According to AM05+U, monoclinic Mg6CdZnO8 (C2/m) has a calculated maximum gap around the Fermi energy of 2.830 eV and a calculated energy of the lowest unoccupied state relative to the highest occupied state of 2.830 eV.

According to HSE, an antimony-on-sulfur substitution (site 1 of 4) in monoclinic Mg2Pb5S7 (C2/m) (site fraction 1/21) has a calculated maximum gap around the Fermi energy of 0.455 eV and a calculated energy of the lowest unoccupied state relative to the highest occupied state of 0.000 eV.

According to DD-r2SCANH, La2Zr2O7 (Fd-3m) has a calculated maximum gap around the Fermi energy of 6.491 eV and a calculated energy of the lowest unoccupied state relative to the highest occupied state of 6.491 eV.

According to HSE, a titanium-on-scandium substitution in monoclinic YScIn2N4 (P2/m) (site fraction 1/4) has a calculated maximum gap around the Fermi energy of 1.378 eV, a calculated energy of the lowest unoccupied state relative to the highest occupied state of 1.138 eV, a total spin moment ms of the cell of 1 μ_B and a maximum site-projected spin moment of 0.708 μ_B.

At the r2SCAN+rVV10 level, orthorhombic ordered CdS0.5Te0.5 (Pmn21) shows a calculated maximum gap around the Fermi energy of 0.810 eV and a calculated energy of the lowest unoccupied state relative to the highest occupied state of 0.810 eV.

According to SOGGA, a cadmium-on-indium substitution in orthorhombic Zn2InPN4 (Pmn21) (site fraction 1/4) has a calculated maximum gap around the Fermi energy of 1.508 eV and a calculated energy of the lowest unoccupied state relative to the highest occupied state of 0.000 eV.

According to HSE, Cd2Zn2S3Se (R3m) has a calculated maximum gap around the Fermi energy of 2.224 eV and a calculated energy of the lowest unoccupied state relative to the highest occupied state of 2.224 eV.

According to LDA, monoclinic Pb3SSe2 (P21/m) has a calculated maximum gap around the Fermi energy of 0.229 eV and a calculated energy of the lowest unoccupied state relative to the highest occupied state of 0.229 eV.

According to HSE, a neutral lithium interstitial defect in trigonal TlGeSbBr6 (P312) (27 atoms/cell) has a calculated maximum gap around the Fermi energy of 2.135 eV, a calculated energy of the lowest unoccupied state relative to the highest occupied state of 0.000 eV, a total spin moment ms of the cell of 1 μ_B and a maximum site-projected spin moment of 0.154 μ_B.

At the DD-RSH-CAM level, a silicon-on-zinc substitution in ilmenite-type ZnGeO3 (R-3) (site fraction 1/8) shows a calculated maximum gap around the Fermi energy of 3.762 eV and a calculated energy of the lowest unoccupied state relative to the highest occupied state of 2.373 eV.

At the DD-RSH-CAM level, a neutral Se vacancy in Li2RaGeSe4 (I-42m) (32-atom cell) shows a calculated maximum gap around the Fermi energy of 2.414 eV and a calculated energy of the lowest unoccupied state relative to the highest occupied state of 2.414 eV.

At the HSE level, N substituting for O (next to 2 Bi and 1 In) in InBiO4 (P2/c) (1 in 16) shows a calculated maximum gap around the Fermi energy of 0.831 eV, a calculated energy of the lowest unoccupied state relative to the highest occupied state of 0.831 eV, a total spin moment ms of the cell of 1 μ_B and a maximum site-projected spin moment of 0.857 μ_B.

According to HSE, a sheet of ZrS2Br2 has a calculated maximum gap around the Fermi energy of 2.517 eV and a calculated energy of the lowest unoccupied state relative to the highest occupied state of 2.517 eV.

At the r2SCAN+D3(BJ) level, W substituting for V in BiVO4 (Pnna) (1 in 8) shows a calculated maximum gap around the Fermi energy of 1.998 eV and a calculated energy of the lowest unoccupied state relative to the highest occupied state of 0.279 eV.

According to HISS, a neutral selenium monovacancy (next to 1 As) in a sheet of AsSe2 (30 atoms/cell) has a calculated maximum gap around the Fermi energy of 1.909 eV and a calculated energy of the lowest unoccupied state relative to the highest occupied state of 1.909 eV.

According to HSE, a cobalt-on-thallium substitution (site 1 of 2) in rhombohedral RbScTl2Cl6 (R3) (site fraction 1/6) has a calculated maximum gap around the Fermi energy of 2.382 eV, a calculated energy of the lowest unoccupied state relative to the highest occupied state of 2.382 eV, a total spin moment ms of the cell of 2 μ_B and a maximum site-projected spin moment of 1.919 μ_B.